N on O's site near the interface of amorphous SiO2 on amorphous InGaZnO4, 1.3 Å into the amorphous InGaZnO4 from interface 1, at a site bonded to 1 Ga + 2 In
functional: HSE
remark: one site in one model; a metastable level; the glass itself may hold the carrier; includes a wider rearrangement of the stack; not converged with the cell's size; this method missed its lab check
thermodynamic transition level ε(+2/+1) relative to the valence band maximum of amorphous SiO₂: 2.32 eV
depth of the (+2/+1) defect level below the conduction band edge of amorphous SiO₂: 5.15 eV

an O vacancy near the interface of amorphous ZrO2 on amorphous SiO2, 1.4 Å into the amorphous SiO2 from interface 2, at a site bonded to 2 Si + 1 Zr
functional: HSE
remark: one site in one model; a metastable level; this method missed its lab check
thermodynamic transition level ε(+1/0) relative to the valence band maximum of amorphous SiO₂: 3.56 eV
depth of the (+1/0) defect level below the conduction band edge of amorphous SiO₂: 3.92 eV